Calculated properties

ordered Rb0.5Li0.5Cl [P4/nmm] / DFT (PBEsol) (remark: without LO-TO splitting) / ω_max(Γ) 395 1/cm
TaMoCN [R3m] / HSE06 hybrid DFT (remark: without LO-TO splitting) / ω_max(Γ) 743 1/cm
TaAu [Pmmn] / DFT (PBEsol) (remark: without LO-TO splitting) / ω_max(Γ) 174 1/cm
Hg4SSeTe2 [I-42m], -1.2% uniaxial strain along [110] / BEEF-vdW (remark: without LO-TO splitting) / ω_max(Γ) 204 1/cm
Cs4AuCuAs2 [C2/m], +0.75% uniaxial strain along [100] / DFT (PBEsol) (remark: without LO-TO splitting) / ω_max(Γ) 266 1/cm
Au2Ga2Se3Te [C2] / SOGGA (remark: without LO-TO splitting) / ω_max(Γ) 239 1/cm
La2LuAlO6 [P21/c] / r2SCAN meta-GGA (remark: without LO-TO splitting) / ω_max(Γ) 693 1/cm
WO3 [P4/nmm], +4.5% shear strain between [001] and [110] / PET-OMat-S (machine-learned potential) (remark: without LO-TO splitting) / ω_max(Γ) 982 1/cm
Si3CSn2 [Imm2], +1.5% biaxial strain in the (100) plane / PET-OMAD-S (machine-learned potential) (remark: without LO-TO splitting) / ω_max(Γ) 522 1/cm
Cs2TaNbO6 [R3m] / DFT (PBEsol) (remark: without LO-TO splitting) / ω_max(Γ) 824 1/cm
InGaZnO4 [R3m], at 5 GPa / r2SCAN meta-GGA (remark: without LO-TO splitting) / ω_max(Γ) 674 1/cm
CoMoN2 [P63/mmc] / r2SCAN meta-GGA (remark: without LO-TO splitting) / ω_max(Γ) 702 1/cm
CuSbTe2 [Pnma] / PET-OMAD-S (machine-learned potential) (remark: without LO-TO splitting) / ω_max(Γ) 191 1/cm
Ag2HgGeS4 [I-42m], -1% biaxial strain in the (001) plane / PET-OMAD-S (machine-learned potential) (remark: without LO-TO splitting) / ω_max(Γ) 366 1/cm
ordered Cd0.25Zn0.75O [R3m], -1.6% biaxial strain in the (11-20) plane / SevenNet-l3i5 (machine-learned potential) (remark: without LO-TO splitting) / ω_max(Γ) 558 1/cm
Ag2CdHfS2Te2 [Fmm2] / DFT (PBEsol) (remark: without LO-TO splitting) / ω_max(Γ) 339 1/cm
Cu2CdPbSe2Te2 [Fmm2], at 2 GPa / r2SCAN meta-GGA (remark: without LO-TO splitting) / ω_max(Γ) 190 1/cm
HfNbSn [I4/mmm] / DFT (PBEsol) (remark: without LO-TO splitting) / ω_max(Γ) 247 1/cm
Cd3Mg3Se5Te [P3m1] / MACE-MPA-0 (machine-learned potential) (remark: without LO-TO splitting) / ω_max(Γ) 292 1/cm
La2W4SiGe3C2 [I4mm], +1.6% uniaxial strain along [110] / DFT (PBEsol) (remark: without LO-TO splitting) / ω_max(Γ) 750 1/cm
In3Ga2Al2P7 [R3m] / DFT (PBEsol) (remark: without LO-TO splitting) / ω_max(Γ) 451 1/cm
Sb4SSe3Te2 [R3m] / MACE-MPA-0+D3(BJ) (machine-learned potential) (remark: without LO-TO splitting) / ω_max(Γ) 230 1/cm
ordered Mg0.5Zn0.5S [I-42d], +3% uniaxial strain along [110] / DFT (PBEsol) (remark: without LO-TO splitting) / ω_max(Γ) 342 1/cm
GeV2C2Sn [P3m1] / r2SCAN meta-GGA (remark: without LO-TO splitting) / ω_max(Γ) 595 1/cm
Ba2TiMnSe6 [P-3m1], +2.25% biaxial strain in the (0001) plane / r2SCAN meta-GGA (remark: not the ground state; without LO-TO splitting) / ω_max(Γ) 301 1/cm
LaTaN2O [Ima2] / MACE-MPA-0 (machine-learned potential) (remark: without LO-TO splitting) / ω_max(Γ) 900 1/cm
KLiZnTe2 [P3m1] / LDA+U (remark: without LO-TO splitting) / ω_max(Γ) 350 1/cm
Au3NbSe2Te2 [Cmm2], on the lattice of Ag3NbSe2Te2 / HSE06 hybrid DFT (remark: without LO-TO splitting) / ω_max(Γ) 284 1/cm
YCoSn2 [Cmcm] / DFT (PBEsol) (remark: without LO-TO splitting) / ω_max(Γ) 209 1/cm
ScRhPt2 [P4/mmm] / HISS (remark: without LO-TO splitting) / ω_max(Γ) 252 1/cm
HgScAu2Si2 [P-6m2], +3% biaxial strain in the (0001) plane / r2SCAN meta-GGA (remark: without LO-TO splitting) / ω_max(Γ) 285 1/cm
LiBa4B3N6 [Im-3m] / DFT-LDA (remark: without LO-TO splitting) / ω_max(Γ) 1657 1/cm